We ran DFT-PBEsol on Mg-substituted BaZrO3 perovskite (1 Mg replacing Zr, 1 O vacancy, 8-f.u. cell) (lowest arrangement found, stress-free, space group Cm) (remark: not checked against measurements) and found that its lowest zone-centre optical mode frequency (39-atom cell, LO–TO splitting neglected) is 29 1/cm and its highest Γ-point optical phonon frequency (39-atom cell, without LO-TO splitting) is 804 1/cm. When polar orthorhombic (Pca21) ZrO2 with Mg on 6.25% of the cation sites and Mo on 6.25% of the cation sites (stress-free, one quasi-random Zr28Mg2Mo2O64 cell, uniform polarization reversal with oxygen crossing the cation planes, through Pbcm) is calculated with r2SCAN+rVV10, the mean anion–cation relative displacement is 0.720 Å and the path-averaged Z* per anion is -1.99 e.